Computed values

Compound	Space group	Theory	E_hull [meV/atom]	Atomization energy per atom [eV/atom]	ρ [g/cm^3]	experiment
Rb2Be2Si2O7	Pnn2	DFT-r2SCAN	2	5.76	3.11	density = 3.2 g/cm³ (single crystal)